Formula & Space group & Theory & Remark & Result \\
\hline
HfCu2Si2 (hafnium copper silicide) & No. 139 & DFT-LDA & - & density of electronic states g(E) within roughly 0.2 eV on either side of the Fermi level 0.268 states/eV per atom \\
MgAs2O4 & No. 12 & AFQMC & - & cohesive energy of the solid 4.354 eV atom⁻¹ \\
In3SeS & P2/m & DFT (PBEsol) & - & formation energy -0.38 eV atom⁻¹ \\
Cd4Zn2SeS3Te2 & No. 5 & revPBE0 & without LO-TO splitting & ω_max(Γ) 278 cm⁻¹ \\